Simulation summary

N diffusion along the coincidence-site-lattice interface between Mo(110) and Ti-terminated TiN(111), 14:13 surface unit cells, twist angle 0.8°, in-plane strain in TiN of 0.2% and -2.7% | DFT (r2SCAN) (remark: this method missed its lab check; an idealized interface) | Em(N_i) along [1̄11] 2.24 eV | Em(N_i) along [11̄2] 2.24 eV